Computed values

rev-vdW-DF2 predicts that Si-terminated IrSi(011) bearing a SiF adlayer (axes b < a < c) (surface cell area 1.57 nm²) (remark: not checked against measurements) has a coverage-dependent average formation energy per adsorbate, θ = 0.6 nm⁻², relative to HF, SiH4 and H2 in the gas phase of -2.17 eV, a coverage-dependent average formation energy per adsorbate, θ = 2.5 nm⁻², relative to HF, SiH4 and H2 in the gas phase of -2.44 eV, a coverage-dependent average formation energy per adsorbate, θ = 5.1 nm⁻², relative to HF, SiH4 and H2 in the gas phase of -2.35 eV, a coverage-dependent average formation energy per adsorbate, θ = 5.7 nm⁻², relative to HF, SiH4 and H2 in the gas phase of -2.23 eV, a coverage-dependent average formation energy per adsorbate, θ = 6.4 nm⁻², relative to HF, SiH4 and H2 in the gas phase of -2.12 eV and a coverage-dependent average formation energy per adsorbate, θ = 7.6 nm⁻², relative to HF, SiH4 and H2 in the gas phase of -1.94 eV.

r2SCAN+rVV10 gives a free-standing (100) film of 6 cation layers cut from θ (C2/m) Al2O3 (indexed on a 11.8 × 2.9 × 5.6 Å cell, 2×1 cell, with 3 HF taken up on each face per 33 Å² cell) (remark: not checked against measurements) a mean QTAIM charge of the cations in cation plane 1 from the surface (top and bottom averaged) of 2.51 e, a mean QTAIM charge of the cations in cation plane 2 from the surface (top and bottom averaged) of 2.50 e and a mean QTAIM charge of the cations in cation plane 3 from the surface (top and bottom averaged) of 2.50 e.